1. C14H14N2O3 (P-1): r2SCAN+rVV10 mean electron mass 3.90 electron masses
2. TaFe5 (F-43m): DFT-r2SCAN field gradient Vzz (Ta) 0.00 ×10²¹ V/m²
3. In3AgSr4 (P4/mmm): DFT-r2SCAN field gradient Vzz (Ag) -1.41 ×10²¹ V/m², field gradient's asymmetry (Ag) 0.00
4. NiTiBaAs2 (I-4m2): DFT-r2SCAN nearest neighbours (Ni–As) 2.47 Å, nearest neighbours (Ti–As) 2.47 Å, nearest neighbours (Ba–As) 3.44 Å
5. Zn2NiSi2 (C2/m): DFT-r2SCAN interband ε2 (0.5 eV) 39, interband ε2 (0.75 eV) 24, interband ε2 (1 eV) 22, interband ε2 (1.25 eV) 24, interband ε2 (1.5 eV) 25, interband ε2 (2 eV) 31
6. La3Ag4Si2 (C2/m): DFT-r2SCAN mean Bader charge (La) 1.58 e, mean Bader charge (Ag) -0.71 e, mean Bader charge (Si) -0.95 e
7. ScTe3 (Cmcm): r2SCAN+rVV10 (remark: metallic, and in good metals electrons carry most of the heat) bulk over shear modulus 2.15, longitudinal sound speed 3.48 km/s, transverse sound speed 1.86 km/s, mean sound speed 2.08 km/s, Debye temperature 204 K, minimum lattice thermal conductivity 0.44 W/(m K)
8. CuK3S2 (R-3c): DFT-r2SCAN r2SCAN gap without the coupling 2.59 eV
9. PtGe (C2/m): DFT-r2SCAN nearest neighbours (Pt–Ge) 2.51 Å
10. In3TiSc12 (P4/mmm): DFT-r2SCAN nearest neighbours (Sc–Sc) 3.17 Å, nearest neighbours (Sc–In) 3.19 Å, nearest neighbours (Sc–Ti) 3.19 Å
11. ZnVY2N (P4/mmm): DFT-r2SCAN net moment 0.45 μB per atom
12. Cu2PtPd3 (Cmmm): DFT-r2SCAN resistivity times mean free path along worst axis 8.75 ×10⁻¹⁶ Ω m²
13. Ba2SrSnO (Imma): r2SCAN+rVV10 absorption of a small sphere in water (400 to 700 nm) 17 μm²/μm³, absorption of a small sphere in water (700 to 1350 nm) 5.2 μm²/μm³
14. C5H4CuO4 (P41212): r2SCAN+rVV10 largest spin moment within a sphere 0.67 μB, mean spin splitting in the top 1 eV of filled states 0.006 eV, mean spin splitting in the bottom 1 eV of empty states 0.00 eV, best other order less best altermagnet 0.0 meV per magnetic atom
15. GaIrBa2N (P4/mmm): r2SCAN+rVV10 interband ε2 (0.5 eV) 90, interband ε2 (0.75 eV) 45, interband ε2 (1 eV) 38, interband ε2 (1.25 eV) 25, interband ε2 (1.5 eV) 15, interband ε2 (2 eV) 6.1
16. Mn2AsP (Pmmn): DFT-r2SCAN nearest neighbours (Mn–P) 2.40 Å, nearest neighbours (Mn–As) 2.60 Å